First-principles data

| crystal | space group | case | experimental value | method | ionization energy [eV] |
|---|---|---|---|---|---|
| C₁₂H₁₂BIN₈Pb | P1̄, triclinic | (010) surface, terminated by I over N, from the bulk band edges | - | r²SCAN+rVV10 | 6.07 |
| Zn₃CdO₄ | Pmn2₁, orthorhombic | (100) surface, terminated by O over 2 Zn, from the bulk band edges | - | r²SCAN | 6.42 |
| Bi₂Pd₄Zr₃Sb₂ | I4̄2m, tetragonal | (101) surface, terminated by Pd over ZrSb, from the bulk band edges | - | r²SCAN | 4.20 |
| double perovskite MoZnBa₂O₆ | - | (100) surface, terminated by O over 2 Ba, from the bulk band edges | - | HSE06 | 4.82 |
| ZnBeSi₂As₄ | I4̄, tetragonal | (101) surface, terminated by a half-occupied layer of As over Zn, from the bulk band edges | - | r²SCAN | 4.78 |
| lead chlorophosphate (Pb₅(PO₄)₃Cl) | P6₃/m, hexagonal | (101̄2) surface, terminated by O (out of Pb₂O) over a half-occupied layer of Pb₂O₂, O, a half-occupied layer of Pb₂P₂O₂, a half-occupied layer of Pb₂O₂, 2 Pb (out of Pb₂O) and O, from the bulk band edges | - | HSE06 | 6.85 |
| CaB₂O(OH)₆·2H₂O | P1̄, triclinic | (001) surface, terminated by H over OH, from the bulk band edges | - | HSE06 | 7.23 |
| Ca2HfSnN4 | P2/m | (10-1) surface, ending in CaHfN2 over N, from the bulk band edges | - | HSE06 | 4.07 |
| PbSe₃ | P2₁/m, monoclinic | (100) surface, terminated by Se over Se and Pb, from the bulk band edges | - | r²SCAN+rVV10 | 4.99 |
| Mo₃WSe₈ | P6̄m2, hexagonal | (0001) surface, terminated by Se over Mo, Se, Se and W, from the bulk band edges | - | r²SCAN+rVV10 | 5.15 |
| SiO2 | Ibam | (010) surface, ending in O over Si, from the bulk band edges | SiO2 (amorphous): ionisation energy = 9.4 eV | r²SCAN | 9.47 |
| yttrium orthoaluminate (YAlO₃) | Cmcm, orthorhombic | (100) surface, terminated by 2 O over Y, from the bulk band edges | - | HSE06 | 6.57 |
| Cr₄GeS₈ | F4̄3m, cubic | (111) surface, terminated by Cr over 4 S, from the bulk band edges | - | HSE06 | 5.08 |
| IrCoCa₂O₆ | P2₁/c, monoclinic | (010) surface, terminated by O over O, pattern: 1 of 2 that end so, from the bulk band edges | - | r²SCAN+U | 6.20 |
| BaHfTe3 | Pnma | (001) surface, ending in Te over Ba, from the bulk band edges | - | r²SCAN+rVV10 | 4.19 |
| HgMg₃Se₄ | P4̄3m, cubic | (100) surface, terminated by Mg (out of MgHg) over 2 Se, from the bulk band edges | - | r²SCAN+rVV10 | 5.86 |